Computed values

Compound; Case; Functional; Remark; Initial-state O 1s core-level binding energy shift relative to the O average in the defect-free film [eV]; Initial-state contribution to the O 1s binding energy shift, referenced to the same atom with no defect present [eV]
non-crystalline InGaZnO4 formed by cooling at 270 kelvin per picosecond; "O atom (neighbours Zn at 2.00 Å (which has 4 O), In at 2.04 Å (5 O), Ga at 2.04 Å (5 O), In at 2.33 Å (5 O); 2.92 Å from the defect) at an O vacancy (charge 0; the missing O was bonded to 2 In and 2 Zn; nearest metals Zn at 1.7 Å, In at 1.9 Å, In at 2.1 Å, Zn at 2.6 Å and Zn at 3.2 Å)"; DFT (r2SCAN); "not checked against measurements; a learned potential made the glass; with the core hole its sign may differ"; -0.14; 0.26